| compound | symmetry | theory | result |
|---|---|---|---|
| Mg4MnTe5 | I-4 | r2SCAN+rVV10, with HSE06's ε∞ | highest vibration at Γ, with the longitudinal shift 286 cm⁻¹ |
| GeSb4Se4 | P-3m1 | r2SCAN+D4 | net magnetic moment 0.00 μB per atom |